Calculated properties

Compound & Space group & Theory & Theoretical E$_{gap}$ [eV] & observed \\
\hline
lithium oxide (Li$_2$O) & #136 & HSE & 5.21 & Li2O (Fm-3m): band gap = 8.0 eV (single crystal) \\
ZrTiRu$_2$Te$_2$ & #115 & r²SCAN & 1.02 & - \\